Task: estimate the HSE06 with spin-orbit coupling result for NaAuTe in Pnma, orthorhombic.
Answer: computed E_gap 1.57 eV

Task: estimate the DFT-r2SCAN result for ScCuGe in P63mc.
Answer: magnetic moment per atom 0.00 μ_B/atom

Q: What does DFT-r2SCAN give for K2(N3)I in P4/mbm, tetragonal?
A: The static εr is 6.3.

Q: What does r2SCAN with independent particles and r2SCAN's gap, at long wavelengths give for Na2PdSe2 in Cmc21, orthorhombic (gap: own, wavelength: 589, thickness: 500)?
A: The long-wavelength refractive index (IPA) is 2.87 and the IPA birefringence Δn(0) in the static limit is 0.855.

Task: estimate the DFT-r2SCAN result for LN-type ZnTiO3 (temperature: 300).
Answer: LTC in the direction of easiest heat flow at 300 K from the phonon Boltzmann equation at the r2SCAN level 5.63 W/m·K, 300 K lattice thermal conductivity (LTC) in the lowest-κ direction from r2SCAN Boltzmann transport calculations 5.07 W/m·K, κL,max/κL,min at 300 K (r2SCAN, BTE) 1.11, κL (avg., isotopically pure, 300 K, r2SCAN-BTE) 5.30 W/m·K, r2SCAN BTE mode-averaged phonon linewidth normalized by frequency at 300 K 3.4 % and fraction of the phonon thermal conductivity carried by interband tunneling at 300 K (r2SCAN BTE) 11 %

Task: estimate the DFT (LDA) result for LuTe3 in Cmcm, orthorhombic.
Answer: volume per atom 27.6 Å^3/atom

Task: estimate the DFT-r2SCAN result for Tm3ScTe6 in Fdd2 (remark: without LO-TO splitting).
Answer: maximum zone-center phonon frequency (no LO-TO splitting) 208 cm^-1

Q: What does DFT-r2SCAN give for CsCu4P2 in Cmmm, orthorhombic?
A: The ρ_calc is 5.51 g/cm^3, the cohesive energy of the solid is 3.53 eV atom⁻¹ and the D(EF) is 0.316 per eV per atom.